RuIrO4 (I41md); optB86b-vdW; density of states N(E) averaged over approximately EF ± 0.4 eV 0.496 states/eV per atom